Computed values

| compound | space group | system | method | remark | result |
|---|---|---|---|---|---|
| quadruple perovskite CaCu3Mn4O12 | Im-3, cubic | neutral O vacancy (V_O), 40-atom supercell | r2SCAN | - | mean outward shift of the defect site's first shell of neighbours 0.036 Å; largest shift of a host atom 0.159 Å |
| L21 TiCo2Al | - | Ti-site Mo (Mo_Ti), substituted fraction x = 1/8 | SevenNet-l3i5 (machine-learned potential) | - | substitution energy 1.68 eV |
| MnCoCdSi | P4mm, tetragonal | - | PBEsol | - | volume 12.9 Å³ per atom |
| Ni2InZn | I4/mmm, tetragonal | - | EV93 | - | density of states within about 0.4 eV of the Fermi level 0.560 states/eV per atom |
| Mg3Y4Ru2 | P2/m, monoclinic | neutral Ru on the Mg site (Ru_Mg) (10-fold site), 36-atom supercell | PBEsol+DMFT | - | largest lasting moment of a d shell in the paramagnet 0.088 μB; largest instantaneous moment of a d shell 1.489 μB |
| BaAs3 | P2_1/c, monoclinic | (110)-oriented surface, 9.9 Å thick layer | r²SCAN+D3(BJ)-ATM | - | work function 3.41 eV |
| Fe4TiSi3 | P4/mmm | - | PBEsol | - | density of states within about 0.4 eV of the Fermi level 0.396 states/eV per atom |
| rhombohedral BiFeO3 | - | Bi-site Rh (Rh_Bi), substituted fraction x = 1/8 | HISS | - | calculated widest gap near the Fermi level 3.913 eV; calculated gap between filled and empty levels 3.913 eV; net spin moment of the cell 0.000 μB; largest spin moment on one atom 4.154 μB |
| NiTi2O5 | Cmcm | (001) surface, 14.8 Å film | rigid-ion Morse (force field) | - | surface energy 1.44 J/m² |
| TiV2Ir | Ama2, orthorhombic | (110)-oriented surface, 3.9 Å thick layer | r2SCAN | - | surface energy 2.60 J/m² |
| Mg2ZnO3 | P4/mmm, tetragonal | Zn-site Bi (Bi_Zn), substituted fraction x = 1/8 | SCAN | doubtful: it includes the strain energy of another functional's geometry | substitution energy 6.22 eV |
| Ca2Cu2Ga | Immm | (100) surface, 4.2 Å film | r²SCAN+D3(BJ)-ATM | - | density of states within about 0.2 eV of the Fermi level 0.614 states/eV per atom |
| Sc4SeS3 | Cmmm | neutral Se vacancy, 32-atom cell | r2SCAN | - | mean outward shift of the defect site's first shell of neighbours -0.048 Å; largest shift of a host atom 0.062 Å |
| ordered GaAs0.75Sb0.25 | Cm, monoclinic | Sb-site Se (Se_Sb) (site 2 of 2), substituted fraction x = 1/6 | LDA | - | calculated gap between filled and empty levels 0.000 eV |
| GdTe3 | Cmcm, orthorhombic | sheet, 1L | rVV10 | - | energy of formation -0.86 eV per atom |
| In2Al2NAs3 | Amm2, orthorhombic | - | r2SCAN | - | density of states within about 0.4 eV of the Fermi level 0.146 states/eV per atom |
| Ti3MnO8 | Cm, monoclinic | - | r2SCAN | - | bulk modulus 199 GPa |
| B19 TiPd | Pmma, orthorhombic | Ti-site Hf (Hf_Ti), substituted fraction x = 1/16 | HSE06 | doubtful: the cells may differ in a second way, such as a distortion that only some of them made, so their differences needn't come from the stated change | substitution energy -0.39 eV |
| MnAlSi | I4mm, tetragonal | - | HSE06 | doubtful: it includes the strain energy of another functional's geometry | energy of formation 0.08 eV per atom |
| In2Au2Sn | P-3m1, trigonal | (10-10)-oriented surface, 11.9 Å thick layer | r2SCAN | - | density of states within about 0.2 eV of the Fermi level 0.456 states/eV per atom |
| Ca2MnSbO6 | P2_1/m, monoclinic | Mn-site Co (Co_Mn), substituted fraction x = 1/4 | r2SCAN | not the ground state; doubtful: the moment doesn't fit the electron count, so bands are partly filled on this k-mesh | net spin moment of the cell 14.29 μB; largest spin moment on one atom 3.396 μB |
| Sc3Se2S2 | C2/m, monoclinic | (110)-oriented surface, 3.5 Å thick layer | r2SCAN | doubtful: a missing or small moment may come from starting with too little spin, or none | density of states within about 0.2 eV of the Fermi level 0.740 states/eV per atom |
| LaPd2Al3 | P6/mmm, hexagonal | Al-site In (In_Al), In doping level: 5.56% | r2SCAN | - | density of states within about 0.4 eV of the Fermi level 0.455 states/eV per atom |
| Ga4Al2AsSb5 | P1, triclinic | - | r2SCAN | - | lattice constant a 4.295 Å; lattice constant b 8.598 Å; lattice constant c 9.589 Å |
| WRu2 | C2/c, monoclinic | W-site Hf (Hf_W), substituted fraction x = 1/16 | HISS | - | density of states within about 0.4 eV of the Fermi level 0.496 states/eV per atom |
| Hf2PdCu | P4/mmm, tetragonal | - | HISS | - | density of states within about 0.2 eV of the Fermi level 0.623 states/eV per atom; mean Fermi velocity 3.924 10⁵ m/s |
| BeSe | P-3m1, trigonal | - | rev-vdW-DF2 | - | volume 18.4 Å³ per atom |
| Ta7Cr6 | R-3m, rhombohedral | - | HSE06 | - | density of states within about 0.4 eV of the Fermi level 0.531 states/eV per atom |
| Pt4CuAl3 | Fmmm, orthorhombic | (100)-oriented surface, 4.0 Å thick layer | PBEsol | - | surface energy 1.91 J/m² |
| Sn2S3 | - | sheet | r2SCAN | - | calculated widest gap near the Fermi level 1.320 eV; calculated gap between filled and empty levels 1.320 eV |
| ZrNb2P | Cmcm, orthorhombic | - | v2-sregTM | - | density of states within about 0.4 eV of the Fermi level 0.523 states/eV per atom |
| A15 Ta3Au | - | Au-site Y (Y_Au), substituted fraction x = 1/8 | rMS-RPBEl | doubtful: it includes the strain energy of another functional's geometry | substitution energy 2.54 eV |